First-principles data

- monoclinic ordered In₀.₃₇₅Ga₀.₅Al₀.₁₂₅Sb [Cm], neutral Ga vacancy (site 4 of 4), 48-atom cell, from the pure elements: MACE-MPA-0 (machine-learned potential) formation enthalpy 1.56 eV
- Fe4Pd4Ni [I4/mmm]: r2SCAN+rVV10 magnetic moment per atom 1.61 μB per atom